Calculated properties

Na6S2O8FCl (space group Fm-3m) was studied in MS2 (remark: doubtful: it includes the strain energy of another functional's geometry), where its enthalpy of formation equals -2.02 eV/atom.
MgPb2Zn3Se6 (space group P31m) was studied in r2SCAN, where its enthalpy of formation equals -0.73 eV/atom.
Within LDA, LiCaAlF6 (lithium calcium aluminum fluoride) (space group P-31c, No. 163) (remark: doubtful: it includes the strain energy of another functional's geometry) is found to have an enthalpy of formation of -3.78 eV/atom.
PbBi2Te4 (lead bismuth telluride) (space group I-4m2, No. 119) was studied in PBE, where its enthalpy of formation equals -0.16 eV/atom. As measured, PbBi2Te4 (R-3m) has a formation enthalpy of -150 kJ/mol.
ordered Sc0.8Ga0.2N (space group I4/mmm, No. 139) was studied in PBEsol, where its enthalpy of formation equals -1.68 eV/atom.
Within PBE, BaSr2Sn3O9 (barium strontium tin oxide) (space group P4/mmm, No. 123) is found to have an enthalpy of formation of -2.17 eV/atom.
Within PBE, WPdGe (tungsten palladium germanide) (space group P-62m, No. 189) is found to have an enthalpy of formation of 0.12 eV/atom.
ordered Si2.5Ge0.5C2 (space group R3m, No. 160) was studied in LDA, where its enthalpy of formation equals 0.00 eV/atom.